First-principles data

ZrTc2 in Fd-3m, wavelength: 633, thickness: 10 by PBEsol -> average 700–1350 nm optical absorption per particle volume for a small spherical nanoparticle in water 2.4 μm² per μm³, mean interband contribution to Im ε between 800 and 2500 nm 55.1
Ru2RhPt4H in I4/mmm by r2SCAN -> average 700–1350 nm optical absorption per particle volume for a small spherical nanoparticle in water 1.7 μm² per μm³, average 400–700 nm optical absorption per particle volume for a small spherical nanoparticle in water 9.1 μm² per μm³
As3P in R3m by r2SCAN -> average 700–1350 nm optical absorption per particle volume for a small spherical nanoparticle in water 3.6 μm² per μm³, average 400–700 nm optical absorption per particle volume for a small spherical nanoparticle in water 7.0 μm² per μm³
AgTe2 in P-3m1 by r2SCAN+rVV10 -> average 700–1350 nm optical absorption per particle volume for a small spherical nanoparticle in water 2.4 μm² per μm³, average 400–700 nm optical absorption per particle volume for a small spherical nanoparticle in water 13.2 μm² per μm³
AuSnSb in P213 by r2SCAN -> average 700–1350 nm optical absorption per particle volume for a small spherical nanoparticle in water 3.0 μm² per μm³, average 400–700 nm optical absorption per particle volume for a small spherical nanoparticle in water 9.1 μm² per μm³
LuPd2Zn in Fm-3m by r2SCAN -> average 700–1350 nm optical absorption per particle volume for a small spherical nanoparticle in water 2.8 μm² per μm³, average 400–700 nm optical absorption per particle volume for a small spherical nanoparticle in water 36.4 μm² per μm³
BaPt2Al2 in I4/mmm by r2SCAN -> average 700–1350 nm optical absorption per particle volume for a small spherical nanoparticle in water 3.9 μm² per μm³, average 400–700 nm optical absorption per particle volume for a small spherical nanoparticle in water 30.1 μm² per μm³
TiIrSn in F-43m by r2SCAN -> average 700–1350 nm optical absorption per particle volume for a small spherical nanoparticle in water 2.9 μm² per μm³, average 400–700 nm optical absorption per particle volume for a small spherical nanoparticle in water 13.1 μm² per μm³
ordered Sr0.5Ca3.5Pd in P4mm by r2SCAN -> average 700–1350 nm optical absorption per particle volume for a small spherical nanoparticle in water 5.0 μm² per μm³, average 400–700 nm optical absorption per particle volume for a small spherical nanoparticle in water 68.6 μm² per μm³
YRuSn2 in Cmcm, wavelength: 633, thickness: 10 by PBEsol -> average 700–1350 nm optical absorption per particle volume for a small spherical nanoparticle in water 5.2 μm² per μm³, mean interband contribution to Im ε between 800 and 2500 nm 25.8
Nb4WRe2Ru in I4/mmm by r2SCAN -> average 700–1350 nm optical absorption per particle volume for a small spherical nanoparticle in water 2.5 μm² per μm³, average 400–700 nm optical absorption per particle volume for a small spherical nanoparticle in water 9.3 μm² per μm³
RhPd4InSe in P4/mmm, wavelength: 633, thickness: 10 by PBEsol -> average 700–1350 nm optical absorption per particle volume for a small spherical nanoparticle in water 2.8 μm² per μm³, mean interband contribution to Im ε between 800 and 2500 nm 62.4